Computed values

| compound | symmetry | method | remark | result | measured |
|---|---|---|---|---|---|
| Cd2HgSTe2 | #44 | evGW0@r²SCAN | - | theoretical direct band gap 0.937 eV | - |
| TiNbGaAl | #47 | rMS-RPBEl | - | formation energy from the elements -0.42 eV atom⁻¹ | - |
| chalcopyrite copper aluminium ditelluride | - | r²SCAN+D3(BJ) | - | formation energy from the elements -0.39 eV atom⁻¹ | - |
| CoRh2Ni3Zn6 | Immm | DFT-r2SCAN | - | formation energy from the elements -0.26 eV atom⁻¹ | - |
| NbIrCo | #194 | DFT-PBEsol | - | D(E) averaged from about 0.2 eV below to about 0.2 eV above EF 0.772 states/eV per atom; G_VRH 127.5 GPa; E_VRH 333.6 GPa; stiffness matrix element C11 482.0 GPa; stiffness matrix element C12 240.6 GPa; stiffness matrix element C13 154.9 GPa | - |
| LiBa2AgP2 | #187 | DFT-HSE06 | - | theoretical energy band gap 1.16 eV | - |
| K4Na2AsP | #187 | DFT-r2SCAN | - | volume per atom 31.3 Å³/atom | - |
| NaCl | Cmcm | DFT (LDA) | doubtful: it includes the strain energy of another functional's geometry | formation energy from the elements -1.90 eV atom⁻¹ | NaCl (halite, Fm-3m): formation enthalpy = -411.15 kJ/mol (298 K) |